Calculated properties

- oxidative attack of aqueous HO₂⁻ on the Ga–As bond of the Ga(OH)₂(H₂O)–AsH₂ cluster model of GaAs, microsolvated by 3 additional H2O, c(etchant) = 1 mol/L, oxidation in multiple steps: ωB97M-V/SMD//B3LYP-D4 (remark: this method missed its lab check; the change with temperature is unreliable; probably too high, as this functional overestimates saddles with a long O-O bond; the metal has fewer neighbors than in many solids, so may react far more easily than its film; the metal may hold too few waters; ωB97M-V's barriers on metals are below measured ones) Gibbs free energy barrier at 80 °C (largest rise from the reactants or any preceding minimum, including off-path minima) 102.5 kJ/mol, per-bond log10 TST rate (rate in s⁻¹) for 1 M etchant at T = 80 °C -2.3
- Si-Si oxidation in SiF₃-SiH₃ (Si cluster model) by aqueous H₂O₂ + HCl, extra explicit H2O: 3, etchant: 1 M and preassociated, oxidation: multistep: ωB97M-V/SMD//B3LYP-D4 (remark: this method missed its lab check; the change with temperature is unreliable) Gibbs energy of activation at 80 °C taken as the largest increase from the reactants or any preceding minimum 74.1 kJ/mol, log10 of the Eyring rate constant per bond (s⁻¹) at 80 °C and 1 M preassociated etchant 1.9
- aqueous oxidation of the Si-Si bond of SiH(OSiH3)2-SiH3 (a cluster model of silicon's native oxide) by H2O2 with F⁻, extra explicit H2O: 3, etchant: 1 M and preassociated, oxidation: multistep: ωB97M-V/SMD//B3LYP-D4 (remark: this method missed its lab check; the change with temperature is unreliable) Gibbs energy of activation at 80 °C taken as the largest increase from the reactants or any preceding minimum 84.0 kJ/mol, log10 of the Eyring rate constant per bond (s⁻¹) at 80 °C and 1 M preassociated etchant 0.4
- H₃PO₄ cleavage of the Si–O bond at a Si(OH)–O corner of an otherwise H-terminated Si₄O₆ cage, a SiO₂ cluster model, in water, explicit solvation by 3 further H2O, 1 mol dm⁻³ etchant, by an associative mechanism: ωB97M-V/SMD//B3LYP-D4 (remark: this method missed its lab check; the change with temperature is unreliable) Gibbs energy of activation at 80 °C taken as the largest increase from the reactants or any preceding minimum 70.5 kJ/mol, per-bond log10 TST rate (rate in s⁻¹) for 1 M etchant at T = 80 °C 2.4, Gibbs energy of activation at 160 °C taken as the largest increase from the reactants or any preceding minimum 88.5 kJ/mol, per-bond log10 TST rate (rate in s⁻¹) for 1 M etchant at T = 160 °C 2.3
- acid hydrolysis of the Sc–O bond in the Sc₂O₃ cluster model ScF₂(H₂O)-OSc(OH)₂(H₂O) by aqueous H₃O⁺, 1 M etchant, +3 explicit H2O, hydrolytic cleavage: ωB97M-V/SMD//B3LYP-D4 (remark: this method missed its lab check; the change with temperature is unreliable; the metal has fewer neighbors than in many solids, so may react far more easily than its film; the metal may hold too few waters; ωB97M-V's barriers on metals are below measured ones; forms with a further bridge, which can be much lower, were left out) Gibbs energy of activation at 80 °C taken as the largest increase from the reactants or any preceding minimum 51.1 kJ/mol, per-bond log10 TST rate (rate in s⁻¹) for 1 M etchant at T = 80 °C 5.3, Gibbs energy of activation at 160 °C taken as the largest increase from the reactants or any preceding minimum 52.3 kJ/mol, per-bond log10 TST rate (rate in s⁻¹) for 1 M etchant at T = 160 °C 6.6